Calculated properties

C12H12MnN10O2S2 (space group P21/c); r2SCAN+rVV10; avg. Bader charge (Mn) 1.58 e; avg. Bader charge (C) 0.71 e; avg. Bader charge (O) -1.26 e; avg. Bader charge (N) -1.15 e; avg. Bader charge (H) 0.30 e; avg. Bader charge (S) 0.16 e
RbAgPuCl5 (space group C2/c); r2SCAN+U; avg. Bader charge (Rb) 0.89 e; avg. Bader charge (Ag) 0.61 e; avg. Bader charge (Pu) 2.07 e; avg. Bader charge (Cl) -0.71 e